QSGW run on AgIn2SbTe2 (I-4m2, tetragonal) finished: least direct gap by QSGW = 0.70 eV
QSGW run on In2TeSe (P-6m2) finished: least direct gap by QSGW = 1.28 eV
QSGW run on ZrSnO4 (P2/c, monoclinic) finished: least direct gap by QSGW = 7.05 eV